Calculated properties

Task: estimate the DFT-LDA result for RbSnAs (space group R3m).
Answer: calculated direct band gap 0.406 eV

Task: estimate the DFT-LDA result for ordered Cd₀.₇₅Hg₀.₂₅S₀.₅Se₀.₅ (space group R3m).
Answer: V/N 26 A^3/atom

Q: What does r²SCAN give for KNa₄CuO₂Se (space group P4/mmm) (-1.5% uniaxial strain along [001]) (remark: doubtful: two programs disagree under PBEsol)?
A: The birefringence (n_e − n_o) is 0.022.

Task: estimate the GGA-PBEsol result for In4GaP2Sb3 (space group R3m) (+1% biaxial strain in the (0001) plane).
Answer: lowest Γ-point phonon frequency excluding acoustic modes (imaginary reported as negative) 26.97 1/cm

Task: estimate the r²SCAN result for NbPt₃ (space group Pm3̄m) (on the lattice of NbIr3).
Answer: ⟨d_NN⟩ 2.760 Å and mean Pt-site bond distance (CN = 12) 2.760 Å

Q: What does HSE give for Cs2KOCl (space group P4/mmm)?
A: The V/N is 35 A^3/atom.

Q: What does GGA-PBEsol give for 15R-SiC (at 20 GPa) (remark: without LO-TO splitting)?
A: The maximum zone-center phonon frequency (no LO-TO splitting) is 1003 1/cm.
Experiment gives SiC (15R, R3m) at ambient pressure a highest zone-centre phonon of 965 cm⁻¹ (Raman).

Task: estimate the r²SCAN result for SrAg5Ga (space group I-4m2).
Answer: V/N 20 A^3/atom

Q: What does MACE-MPA-0 (machine-learned potential) give for SrLa₂SnO₆ (space group R3) (remark: without LO-TO splitting)?
A: The maximum zone-center phonon frequency (no LO-TO splitting) is 544 1/cm.

Q: What does HSE give for SrCaAuAs (space group F-43m)?
A: The calculated electronic band gap is 0.7 eV.

Q: What does DFT-LDA give for InGa2AlSb4 (space group I-4) (remark: without LO-TO splitting)?
A: The maximum zone-center phonon frequency (no LO-TO splitting) is 306 1/cm.

Task: estimate the r²SCAN result for W₃Cu (space group Immm).
Answer: room-temperature resistivity 28 μΩ·cm

Q: What does GGA-PBEsol give for Pd₂CuSn₄ (space group R3̄m) (remark: without LO-TO splitting)?
A: The maximum zone-center phonon frequency (no LO-TO splitting) is 223 1/cm.

Q: What does DFT-LDA give for Pb₃SnS₄ (space group R3̄m)?
A: The V/N is 24 A^3/atom.

Q: What does DFT-LDA give for ordered WSi₀.₅Ge₁.₅ (space group Amm2) (remark: doubtful: it includes the strain energy of another functional's geometry)?
A: The formation energy per atom is -0.1 eV/atom.

Q: What does DFT-LDA give for NaAsTe₂ (space group R3m)?
A: The calculated electronic band gap is 0.6 eV.

Q: What does r²SCAN give for Y₂VAsO₈ (space group I4̄m2)?
A: The conduction-band effective mass is 2.19 m0.

Task: estimate the HSE12s result for Gd3GaO (space group Pm-3m) (-2.4% uniaxial strain along [001]) (remark: not the ground state).
Answer: V/N 22 A^3/atom

Task: estimate the GGA-PBEsol result for Cs₂AgTaSe₄ (space group Fddd) (+2% uniaxial strain along [010]).
Answer: static ε_r 8

Q: What does WC give for ordered Zr₀.₅Ti₀.₅PtCuIn (space group P4̄m2)?
A: The average DOS within approximately ±0.2 eV of the Fermi level is 0.430 states/eV per atom.

Task: estimate the MACE-MPA-0 (machine-learned potential) result for LaYS2 (space group P4/mmm).
Answer: V/N 23 A^3/atom

Task: estimate the r²SCAN+D3(BJ) result for ordered In₂Si₀.₅Ge₁.₅O₇ (space group P1) (remark: doubtful: the cell isn't fully relaxed).
Answer: V/N 12 A^3/atom

Task: estimate the r²SCAN result for ordered In₀.₆Al₀.₄Sb₀.₄As₀.₆ (space group R3m) (+2% uniaxial strain along [1-100], other dimensions held).
Answer: lowest Γ-point phonon frequency excluding acoustic modes (imaginary reported as negative) 30.93 1/cm

Task: estimate the OFR2 result for spinel Si₃N₄ (+3.6% shear strain between [001] and [110]).
Answer: energy relative to the unstrained structure 11.24 meV per atom and τ_shear 12.02 GPa